Relaxed structures from a DFT study of an ordered monolayer of the carboxylic acid C5H10O2 (R-COOH → RCOO* + H*, R = butyl, H* on a surface anion) on bare AlN(10-10)

They can include metastable forms, forms that only their symmetry keeps from distorting, and reference structures, such as a clean host or a free molecule. Many lattices were held, and may come from another functional. Learned potentials proposed many of the starting structures, and made any amorphous part.

A slab (24 Al, 10 C, 20 H, 24 N and 4 O atoms), relaxed in rev-vdW-DF2 with the first 24 atoms held:
82
Lattice="-7.8182 1.4622 0 -0.3952 -5.8486 0 0 0 36" pbc="T T F"
N -2.651 -4.917 1
N -7.731 -1.993 1
N -4.993 -0.531 1
Al -6.907 -3.536 1.201
Al -4.17 -2.074 1.201
Al -1.432 -0.612 1.201
Al -1.557 -3.671 1.763
N -5.19 -3.458 1.84
N -2.452 -1.996 1.84
Al -6.638 -0.746 1.763
Al -3.9 0.716 1.763
N -7.532 0.928 1.84
N -1.293 -4.165 3.64
N -6.374 -1.241 3.64
N -3.636 0.221 3.64
Al -0.405 -5.829 3.68
Al -5.485 -2.905 3.68
Al -2.747 -1.443 3.68
Al -2.936 -4.384 4.512
N -6.57 -4.168 4.535
Al -0.198 -2.921 4.512
N -3.832 -2.706 4.535
N -1.094 -1.244 4.535
Al -5.279 0.003 4.512
N -2.668 -4.894 6.344
Al -4.11 -2.182 6.343
N -7.748 -1.971 6.329
Al -1.378 -0.721 6.345
N -5 -0.503 6.327
Al -6.846 -3.647 6.351
Al -4.316 -5.107 7.248
Al -1.564 -3.655 7.244
N -5.189 -3.427 7.236
Al -6.652 -0.714 7.214
N -7.562 0.956 7.234
N -2.466 -1.974 7.257
Al -2.755 -1.443 9.046
N -6.361 -1.238 8.995
Al -8.167 -4.36 9.065
N -1.29 -4.165 9.077
Al -5.52 -2.933 9.054
N -3.647 0.212 9.083
Al -2.939 -4.383 9.936
N -6.57 -4.15 9.891
N -3.825 -2.723 9.911
Al -7.96 -1.472 9.908
N -1.078 -1.282 9.898
Al -5.363 0.084 9.898
H -3.971 -2.481 10.907
H -1.231 -0.948 10.864
O -2.656 -4.967 11.611
O -5.393 -0.623 11.634
O -7.456 -1.57 11.685
C -6.353 -1.225 12.241
C -3.118 -4.552 12.783
O -3.573 -3.418 12.976
H -3.021 -0.707 13.429
C -6.156 -1.526 13.697
H -7.214 -3.399 13.788
H -5.146 -1.964 13.789
C -2.634 0.235 13.86
H -1.558 0.049 14.044
H -0.391 -3.463 14.219
H -6.112 -0.547 14.214
C -7.2 -2.437 14.334
H -4.802 -5.005 14.918
C -3.358 0.585 15.154
H -3.316 -4.346 15.591
H -3.754 -1.464 15.719
C -6.896 -2.68 15.814
H -5.867 -3.073 15.914
H -7.485 1.227 15.963
C -3.326 -0.552 16.175
H -1.091 -4.708 16.427
H -6.906 -1.713 16.352
H -2.277 -0.801 16.417
C -7.882 -3.642 16.473
H -5.141 0.021 17.242
H -7.635 -3.816 17.532
C -4.084 -0.209 17.457
H -3.648 0.677 17.949
H -4.063 -1.039 18.179

A slab (24 Al, 10 C, 20 H, 24 N and 4 O atoms), relaxed in rev-vdW-DF2 with the first 24 atoms held:
82
Lattice="8.2133 4.3864 0 -2.3426 4.3864 0 0 0 36" pbc="T T F"
N 0.482 2.393 1
N 3.22 3.856 1
N 5.958 5.318 1
Al 1.306 0.851 1.201
Al 4.044 2.313 1.201
Al 6.782 3.775 1.201
Al -1.162 2.178 1.763
Al 1.576 3.64 1.763
N -2.057 3.853 1.84
Al 4.313 5.102 1.763
N 0.681 5.315 1.84
N 3.419 6.777 1.84
N -0.898 1.683 3.64
N 1.839 3.146 3.64
N 4.577 4.608 3.64
Al -0.01 0.019 3.68
Al 2.728 1.481 3.68
Al 5.466 2.944 3.68
Al 0.197 2.927 4.512
Al 2.935 4.389 4.512
N -0.699 4.605 4.535
Al 5.672 5.851 4.512
N 2.039 6.067 4.535
N 4.776 7.529 4.535
Al 4.102 2.207 6.338
N 0.458 2.41 6.329
Al 6.845 3.67 6.348
N 3.216 3.884 6.326
N 5.942 5.344 6.347
Al 1.361 0.735 6.351
Al 1.558 3.663 7.206
Al 4.3 5.123 7.241
N 0.682 5.346 7.219
Al -1.175 2.207 7.265
N 3.405 6.802 7.251
N 6.129 8.265 7.253
Al 2.681 1.437 9.037
Al 5.473 2.947 9.032
N 1.844 3.133 8.984
Al 0.057 0.045 9.09
N -0.899 1.686 9.096
N 4.565 4.601 9.084
Al 0.19 3.016 9.902
Al 2.89 4.361 9.886
N -0.676 4.6 9.895
N 2.052 6.041 9.89
N 4.784 7.528 9.897
Al 5.671 5.865 9.957
H 1.944 6.331 10.873
H 4.594 7.796 10.878
O 0.8 2.687 11.645
O 2.864 3.615 11.586
O 5.906 5.334 11.673
C 1.976 2.827 12.103
O 3.958 6.155 12.466
C 4.979 5.465 12.615
H -1.089 4.658 12.839
H 1.06 6.013 13.09
C 2.395 2.034 13.308
H 5.263 3.601 13.556
C 1.417 0.935 13.707
H 0.435 1.385 13.941
C 5.252 4.664 13.866
H 2.558 2.751 14.135
H 6.288 4.867 14.189
H 6.577 7.156 14.456
H 3.226 4.807 14.58
H 0.55 4.057 14.651
C -0.425 4.514 14.904
C 4.249 4.909 14.987
C -1.414 3.424 15.313
H 4.321 5.957 15.332
H 5.845 8.248 15.651
H 4.426 2.916 15.811
H -0.23 5.19 15.76
H -1.023 2.797 16.131
C 4.434 3.962 16.172
H 5.434 4.119 16.617
H 2.353 3.95 16.826
C 3.356 4.148 17.241
H 3.354 5.182 17.625
H 3.505 3.471 18.096

A slab (24 Al, 10 C, 20 H, 24 N and 4 O atoms), relaxed in rev-vdW-DF2 with the first 24 atoms held:
82
Lattice="-7.8182 1.4622 0 -0.3952 -5.8486 0 0 0 36" pbc="T T F"
N -2.651 -4.917 1
N -7.731 -1.993 1
N -4.993 -0.531 1
Al -6.907 -3.536 1.201
Al -4.17 -2.074 1.201
Al -1.432 -0.612 1.201
Al -1.557 -3.671 1.763
N -5.19 -3.458 1.84
N -2.452 -1.996 1.84
Al -6.638 -0.746 1.763
Al -3.9 0.716 1.763
N -7.532 0.928 1.84
N -1.293 -4.165 3.64
N -6.374 -1.241 3.64
N -3.636 0.221 3.64
Al -0.405 -5.829 3.68
Al -5.485 -2.905 3.68
Al -2.747 -1.443 3.68
Al -2.936 -4.384 4.512
N -6.57 -4.168 4.535
Al -0.198 -2.921 4.512
N -3.832 -2.706 4.535
N -1.094 -1.244 4.535
Al -5.279 0.003 4.512
N -2.658 -4.889 6.327
Al -6.853 -3.644 6.344
N -7.749 -1.97 6.343
Al -1.373 -0.72 6.343
N -5.01 -0.509 6.328
Al -4.108 -2.185 6.351
Al -4.309 -5.1 7.214
Al -1.578 -3.646 7.249
N -5.219 -3.43 7.235
N -2.451 -1.966 7.238
Al -6.645 -0.73 7.242
N -7.546 0.95 7.254
Al -0.413 -5.833 9.043
N -3.624 0.224 8.994
N -1.306 -4.179 9.086
Al -5.432 -2.897 9.066
Al -2.783 -1.472 9.056
N -6.373 -1.239 9.072
Al -3.023 -4.303 9.9
N -6.557 -4.207 9.896
Al -0.205 -2.927 9.936
N -3.835 -2.688 9.895
N -1.087 -1.265 9.911
Al -5.226 -0.007 9.903
H -6.71 -3.875 10.863
H -1.21 -1.012 10.906
O -3.052 -5.031 11.629
O -7.683 -2.034 11.606
O -4.723 -0.121 11.678
C -3.593 0.176 12.22
C -7.641 -1.376 12.759
O -0.364 -1.742 12.941
H -5.829 -2.257 13.39
H -3.059 -1.369 13.506
C -3.365 -0.307 13.62
C -6.839 -2.104 13.819
H -1.744 -5.451 13.884
H -7.266 -3.12 13.924
H -4.341 -0.32 14.132
C -2.702 -5.41 14.427
H -2.983 -4.343 14.52
H -6.428 -0.345 14.997
C -6.764 -1.387 15.16
H -7.777 -1.305 15.591
H -4.816 -2.143 15.73
H -1.92 -1.259 15.693
C -2.142 -0.182 15.815
H -0.457 -5.479 16.124
C -5.835 -2.081 16.157
H -6.164 -3.127 16.303
H -3.1 -0.121 16.365
C -1.429 -5.373 16.633
H -1.621 -4.295 16.771
H -5.456 -0.319 17.386
C -5.789 -1.364 17.506
H -0.94 0.022 17.632
H -6.788 -1.34 17.972
H -5.101 -1.858 18.209

A slab (16 Al, 5 C, 10 H, 16 N and 2 O atoms), relaxed in rev-vdW-DF2 with the first 16 atoms held:
49
Lattice="5.4756 2.9243 0 -2.3426 4.3864 0 0 0 36" pbc="T T F"
N 0.482 2.393 1
N 3.22 3.856 1
Al 1.306 0.851 1.201
Al 4.044 2.313 1.201
Al -1.162 2.178 1.763
Al 1.576 3.64 1.763
N -2.057 3.853 1.84
N 0.681 5.315 1.84
N -0.898 1.683 3.64
N 1.839 3.146 3.64
Al -0.01 0.019 3.68
Al 2.728 1.481 3.68
Al 0.197 2.927 4.512
Al 2.935 4.389 4.512
N -0.699 4.605 4.535
N 2.039 6.067 4.535
Al 1.358 0.742 6.345
N 0.458 2.413 6.331
N 3.218 3.883 6.335
Al 4.109 2.201 6.352
Al 1.561 3.665 7.204
N 0.658 5.333 7.225
Al -1.176 2.203 7.259
N -2.062 3.887 7.259
Al 2.788 1.495 9.039
N 1.843 3.133 8.988
N -0.892 1.681 9.118
Al 5.418 2.896 9.088
Al 0.233 2.95 9.877
Al 2.859 4.441 9.89
N -0.686 4.589 9.908
N 2.032 6.048 9.902
H -0.836 4.876 10.886
O 0.793 2.661 11.641
O 2.758 3.795 11.651
C 1.884 3.06 12.21
H 4.804 3.349 12.893
H 1.255 5.561 12.856
H 3.816 5.621 13.133
C 2.149 2.603 13.617
C 1.15 6.234 13.726
C 4.734 2.739 13.807
H 1.307 1.975 13.938
C -1.806 3.383 13.981
H -0.915 4.029 14.043
H 2.176 3.495 14.267
H 1.1 5.598 14.629
H 4.616 3.443 14.652
H 3.636 5.703 14.904

A slab (16 Al, 5 C, 10 H, 16 N and 2 O atoms), relaxed in rev-vdW-DF2 with the first 16 atoms held:
49
Lattice="-5.0804 2.9243 0 -0.3952 -5.8486 0 0 0 36" pbc="T T F"
N -4.994 -0.531 1
N -2.256 0.931 1
Al -4.17 -2.074 1.201
Al -1.432 -0.612 1.201
Al -1.557 -3.671 1.763
N -2.452 -1.996 1.84
Al -3.9 0.716 1.763
N -4.794 2.39 1.84
N -1.293 -4.165 3.64
N -3.636 0.221 3.64
Al -0.405 -5.829 3.68
Al -2.747 -1.443 3.68
Al -2.936 -4.384 4.512
Al -0.198 -2.921 4.512
N -3.832 -2.706 4.535
N -1.094 -1.244 4.535
Al -4.112 -2.18 6.345
Al -1.373 -0.726 6.349
N -5.01 -0.505 6.331
N -2.262 0.955 6.336
N -2.469 -1.985 7.236
Al -3.919 0.749 7.216
N -4.808 2.433 7.244
Al -1.562 -3.65 7.252
Al -2.693 -1.438 9.045
N -3.635 0.211 8.999
N -1.28 -4.159 9.114
Al -0.051 -0.016 9.073
Al -0.207 -2.812 9.905
N -3.816 -2.732 9.881
N -1.104 -1.241 9.92
Al -2.565 1.442 9.882
H -3.999 -2.45 10.854
O -4.588 -0.374 11.621
O -2.738 0.929 11.655
C -3.446 -0.042 12.104
H -0.84 -0.517 12.696
H -2.938 -1.916 12.912
C -2.884 -0.859 13.239
C -1.452 -0.489 13.615
H -1.423 0.554 13.981
H -3.578 -0.783 14.097
H -3.853 1.949 14.184
H -0.843 -2.456 14.265
C -0.854 -1.424 14.666
C -4.519 1.922 15.063
H -4.916 -2.915 15.502
H -1.501 -1.447 15.563
H -4.077 1.238 15.804

A slab (16 Al, 5 C, 10 H, 16 N and 2 O atoms), relaxed in rev-vdW-DF2 with the first 16 atoms held:
49
Lattice="5.4756 2.9243 0 -2.3426 4.3864 0 0 0 36" pbc="T T F"
N 0.482 2.393 1
N 3.22 3.856 1
Al 1.306 0.851 1.201
Al 4.044 2.313 1.201
Al -1.162 2.178 1.763
Al 1.576 3.64 1.763
N -2.057 3.853 1.84
N 0.681 5.315 1.84
N -0.898 1.683 3.64
N 1.839 3.146 3.64
Al -0.01 0.019 3.68
Al 2.728 1.481 3.68
Al 0.197 2.927 4.512
Al 2.935 4.389 4.512
N -0.699 4.605 4.535
N 2.039 6.067 4.535
Al 1.366 0.746 6.345
N 0.478 2.424 6.334
N 3.197 3.87 6.334
Al 4.101 2.195 6.352
N -2.059 3.881 7.223
Al 4.296 5.126 7.205
Al 1.562 3.665 7.261
N 0.655 5.338 7.258
Al 5.419 2.899 9.039
N 4.581 4.594 8.989
Al 2.796 1.494 9.087
N 1.84 3.138 9.12
Al 0.152 2.913 9.864
Al 2.934 4.476 9.902
N -0.697 4.589 9.899
N 2.059 6.058 9.904
H -0.851 4.864 10.879
O 0.059 2.317 11.622
O 3.53 4.178 11.674
C -0.857 1.621 12.216
H 2.091 1.895 12.884
H -1.531 4.077 12.981
H 1.071 4.148 13.164
C -0.58 1.216 13.64
C 0.748 0.442 13.79
C 2.015 1.305 13.812
H 4.043 3.541 13.989
C 0.941 4.861 13.992
H 1.837 5.501 14.01
H -0.534 2.135 14.251
H 1.926 2.039 14.636
H -1.65 4.256 14.735
H 0.917 4.29 14.938

A slab (40 Al, 10 C, 20 H, 40 N and 4 O atoms), relaxed in rev-vdW-DF2 with the first 40 atoms held:
114
Lattice="-13.2937 -1.4621 0 -0.3952 -5.8486 0 0 0 36" pbc="T T F"
N -5.389 -6.379 1
N -13.207 -4.917 1
N -2.651 -4.917 1
N -10.469 -3.455 1
N -7.731 -1.993 1
Al -12.383 -6.46 1.201
Al -9.645 -4.998 1.201
Al -6.907 -3.536 1.201
Al -4.17 -2.074 1.201
Al -1.432 -0.612 1.201
N -10.665 -6.383 1.84
Al -4.295 -5.133 1.763
N -7.927 -4.92 1.84
Al -12.113 -3.671 1.763
Al -1.557 -3.671 1.763
N -5.19 -3.458 1.84
Al -9.376 -2.209 1.763
N -13.008 -1.996 1.84
N -2.452 -1.996 1.84
Al -6.638 -0.747 1.763
N -4.031 -5.627 3.64
N -11.849 -4.165 3.64
N -1.293 -4.165 3.64
N -9.112 -2.703 3.64
N -6.374 -1.241 3.64
Al -10.961 -5.829 3.68
Al -0.405 -5.829 3.68
Al -8.223 -4.367 3.68
Al -5.485 -2.905 3.68
Al -2.747 -1.443 3.68
N -12.045 -7.092 4.535
Al -5.674 -5.846 4.512
N -9.308 -5.63 4.535
Al -2.936 -4.384 4.512
N -6.57 -4.168 4.535
Al -10.754 -2.921 4.512
Al -0.198 -2.921 4.512
N -3.832 -2.706 4.535
Al -8.017 -1.459 4.512
N -1.094 -1.244 4.535
Al -9.592 -5.104 6.341
N -13.21 -4.894 6.334
N -2.661 -4.888 6.325
N -10.491 -3.432 6.331
N -7.748 -1.984 6.326
Al -1.372 -0.717 6.344
Al -12.325 -6.576 6.35
N -5.399 -6.348 6.352
Al -6.842 -3.66 6.355
Al -4.108 -2.183 6.358
N -10.677 -6.342 7.243
Al -4.295 -5.083 7.234
N -7.95 -4.92 7.232
Al -1.571 -3.635 7.214
Al -9.401 -2.179 7.212
N -13.025 -1.985 7.236
N -2.457 -1.954 7.242
Al -6.66 -0.745 7.223
Al -12.123 -3.651 7.255
N -5.207 -3.421 7.251
Al -13.648 -7.29 9.048
Al -8.186 -4.368 9.037
N -1.289 -4.178 8.995
N -9.122 -2.725 8.997
Al -11.004 -5.863 9.071
N -3.994 -5.618 9.085
N -11.84 -4.161 9.119
Al -5.452 -2.936 9.14
Al -2.781 -1.481 9.073
N -6.391 -1.268 9.081
Al -5.727 -5.74 9.703
N -12.056 -7.084 9.909
N -9.294 -5.665 9.889
Al -2.94 -4.268 9.89
N -6.581 -4.187 9.898
Al -0.222 -2.964 9.902
Al -10.775 -2.81 9.901
N -3.823 -2.694 9.928
Al -8.054 -1.504 9.885
N -1.071 -1.276 9.89
H -9.47 -5.38 10.862
H -1.241 -0.985 10.863
O -2.313 -4.719 11.62
O -0.431 -3.447 11.688
O -10.133 -3.201 11.655
O -8.21 -1.994 11.665
H -7.593 -4.943 12.083
C -1.282 -4.246 12.217
C -9.079 -2.752 12.228
H -5.179 -4.936 12.62
H -5.414 -0.766 12.635
C -5.864 -5.631 13.137
C -7.286 -5.077 13.136
H -6.662 -3.026 13.429
H -3.255 -2.794 13.457
H -7.984 -5.803 13.593
C -1.072 -4.608 13.66
C -8.812 -3.119 13.667
H -13.294 -6.282 13.805
C -7.409 -3.727 13.843
H -1.658 -5.512 13.889
H -9.598 -3.809 14.008
H -5.48 -5.771 14.162
H -0.909 -2.551 14.332
H -8.896 -2.187 14.255
C -3.002 -3.124 14.482
C -1.509 -3.447 14.578
H -3.58 -4.051 14.652
H -7.194 -3.832 14.921
H -2.92 -1.1 15.298
H -4.514 -1.875 15.441
C -3.429 -2.059 15.49
H -1.257 -3.722 15.618
H -3.185 -2.366 16.521

A slab (40 Al, 10 C, 20 H, 40 N and 4 O atoms), relaxed in rev-vdW-DF2 with the first 40 atoms held:
114
Lattice="-1.9475 10.235 0 -7.8182 1.4622 0 0 0 36" pbc="T T F"
N -2.256 0.931 1
N -7.336 3.856 1
N -4.598 5.318 1
N -1.861 6.78 1
N -6.941 9.704 1
Al -6.512 2.313 1.201
Al -3.774 3.775 1.201
Al -1.037 5.237 1.201
Al -6.117 8.161 1.201
Al -3.379 9.623 1.201
Al -1.162 2.178 1.763
N -4.794 2.39 1.84
N -2.057 3.852 1.84
Al -6.243 5.102 1.763
Al -3.505 6.564 1.763
N -7.137 6.777 1.84
N -4.399 8.239 1.84
Al -8.585 9.489 1.763
Al -5.847 10.951 1.763
N -9.48 11.163 1.84
N -0.898 1.683 3.64
N -5.979 4.608 3.64
N -3.241 6.07 3.64
N -8.321 8.994 3.64
N -5.583 10.456 3.64
Al -0.01 0.019 3.68
Al -5.09 2.944 3.68
Al -2.352 4.406 3.68
Al -7.433 7.33 3.68
Al -4.695 8.792 3.68
Al -2.541 1.465 4.512
N -6.175 1.681 4.535
N -3.437 3.143 4.535
Al -7.621 4.389 4.512
Al -4.884 5.851 4.512
N -8.517 6.067 4.535
Al -2.146 7.314 4.512
N -5.78 7.529 4.535
N -3.042 8.991 4.535
Al -7.226 10.238 4.512
N -2.27 0.957 6.326
N -7.339 3.879 6.332
Al -0.975 5.124 6.343
N -4.622 5.34 6.333
N -1.873 6.798 6.322
Al -3.325 9.518 6.342
Al -6.446 2.201 6.357
Al -3.722 3.662 6.355
Al -6.056 8.044 6.354
N -6.95 9.73 6.355
Al -3.904 0.77 7.236
Al -1.173 2.208 7.209
N -2.061 3.881 7.224
Al -3.526 6.592 7.208
N -7.158 6.794 7.248
N -4.407 8.276 7.238
Al -8.612 9.501 7.217
N -9.5 11.172 7.236
N -4.817 2.43 7.264
Al -6.251 5.114 7.265
Al -7.78 1.485 9.046
N -0.883 1.668 8.994
Al -2.406 4.364 9.034
N -3.249 6.061 8.99
N -5.982 4.613 9.125
Al -7.368 7.324 9.071
Al -4.733 8.751 9.065
N -8.34 8.963 9.075
N -5.543 10.46 9.084
Al -5.061 2.932 9.166
Al -7.275 10.341 9.707
Al -2.539 1.579 9.884
N -6.179 1.655 9.924
N -3.412 3.146 9.917
Al -7.654 4.366 9.899
N -8.515 6.047 9.883
Al -4.901 5.954 9.902
Al -2.191 7.28 9.881
N -5.781 7.542 9.917
N -3.025 8.956 9.893
H -8.663 6.327 10.862
H -3.215 9.262 10.857
O -1.869 1.09 11.589
O -4.281 5.661 11.639
O -2.222 6.607 11.627
O -7.838 3.853 11.682
C -3.133 5.841 12.142
C -0.787 1.478 12.154
H -2.837 9.054 12.83
H -4.024 3.399 12.962
H -5.098 7.955 13.069
H -1.811 4.619 13.243
C -0.363 0.821 13.445
H -7.083 2.211 13.394
C -2.793 5.103 13.41
H -4.98 10.412 13.48
C -2.952 9.693 13.724
C -3.857 4.085 13.813
H -4.816 4.609 13.974
C -5.076 8.348 14.1
C -4.426 9.731 14.145
H -2.616 5.854 14.203
H -0.578 1.537 14.263
H -6.115 8.381 14.461
H -2.364 9.193 14.515
H -4.818 1.613 14.662
H -4.529 7.627 14.732
H -2.55 2.732 14.882
C -3.486 3.292 15.064
H -4.498 10.155 15.163
C -4.592 2.32 15.477
H -5.522 2.864 15.713
H -3.272 3.985 15.899
H -4.311 1.733 16.364

A slab (40 Al, 10 C, 20 H, 40 N and 4 O atoms), relaxed in rev-vdW-DF2 with the first 40 atoms held:
114
Lattice="-13.2937 -1.4621 0 -0.3952 -5.8486 0 0 0 36" pbc="T T F"
N -5.389 -6.379 1
N -13.207 -4.917 1
N -2.651 -4.917 1
N -10.469 -3.455 1
N -7.731 -1.993 1
Al -12.383 -6.46 1.201
Al -9.645 -4.998 1.201
Al -6.907 -3.536 1.201
Al -4.17 -2.074 1.201
Al -1.432 -0.612 1.201
N -10.665 -6.383 1.84
Al -4.295 -5.133 1.763
N -7.927 -4.92 1.84
Al -12.113 -3.671 1.763
Al -1.557 -3.671 1.763
N -5.19 -3.458 1.84
Al -9.376 -2.209 1.763
N -13.008 -1.996 1.84
N -2.452 -1.996 1.84
Al -6.638 -0.747 1.763
N -4.031 -5.627 3.64
N -11.849 -4.165 3.64
N -1.293 -4.165 3.64
N -9.112 -2.703 3.64
N -6.374 -1.241 3.64
Al -10.961 -5.829 3.68
Al -0.405 -5.829 3.68
Al -8.223 -4.367 3.68
Al -5.485 -2.905 3.68
Al -2.747 -1.443 3.68
N -12.045 -7.092 4.535
Al -5.674 -5.846 4.512
N -9.308 -5.63 4.535
Al -2.936 -4.384 4.512
N -6.57 -4.168 4.535
Al -10.754 -2.921 4.512
Al -0.198 -2.921 4.512
N -3.832 -2.706 4.535
Al -8.017 -1.459 4.512
N -1.094 -1.244 4.535
Al -9.593 -5.103 6.341
N -13.209 -4.894 6.335
N -2.66 -4.888 6.324
N -10.491 -3.431 6.332
N -7.749 -1.985 6.326
Al -1.371 -0.717 6.344
Al -12.324 -6.576 6.351
N -5.399 -6.35 6.35
Al -6.844 -3.66 6.354
Al -4.108 -2.184 6.358
N -10.676 -6.341 7.244
Al -4.296 -5.084 7.229
N -7.95 -4.919 7.232
Al -1.568 -3.635 7.214
N -5.208 -3.422 7.248
Al -9.401 -2.179 7.214
N -13.025 -1.985 7.238
N -2.456 -1.955 7.24
Al -6.662 -0.745 7.221
Al -12.123 -3.651 7.259
Al -8.186 -4.368 9.039
N -1.287 -4.178 8.995
N -9.121 -2.724 8.998
Al -13.647 -7.29 9.052
Al -11.002 -5.862 9.073
N -3.995 -5.62 9.077
N -11.84 -4.161 9.125
Al -5.453 -2.937 9.136
Al -2.779 -1.481 9.07
N -6.393 -1.269 9.078
Al -5.726 -5.742 9.696
N -12.054 -7.082 9.911
N -9.292 -5.665 9.891
Al -2.944 -4.27 9.877
N -6.579 -4.19 9.899
Al -0.221 -2.969 9.912
Al -10.774 -2.808 9.905
N -3.824 -2.693 9.918
Al -8.053 -1.503 9.886
N -1.071 -1.277 9.893
H -9.465 -5.378 10.865
H -1.236 -0.976 10.864
O -2.359 -4.674 11.621
O -0.471 -3.409 11.715
O -10.123 -3.203 11.655
O -8.202 -1.992 11.668
H -7.466 -4.912 12.15
C -9.071 -2.753 12.229
C -1.413 -4.086 12.258
H -5.071 -4.764 12.719
H -5.205 -0.621 12.8
C -7.175 -5.003 13.212
C -5.723 -5.472 13.261
H -6.668 -2.916 13.477
H -7.84 -5.758 13.672
C -8.813 -3.114 13.672
H -3.424 -3.135 13.655
C -1.493 -4.12 13.757
C -7.387 -3.648 13.887
H -2.068 -2.034 13.943
H -9.573 -3.841 13.994
H -1.873 -5.107 14.068
H -0.496 -3.955 14.191
C -2.478 -3.024 14.216
H -5.352 -5.546 14.298
H -8.962 -2.188 14.257
H -7.191 -3.724 14.972
H -4.702 -2.085 15.632
C -2.76 -3.075 15.716
H -3.339 -0.984 15.931
H -3.17 -4.07 15.973
C -3.738 -1.986 16.158
H -1.812 -2.978 16.276
H -3.934 -2.033 17.239
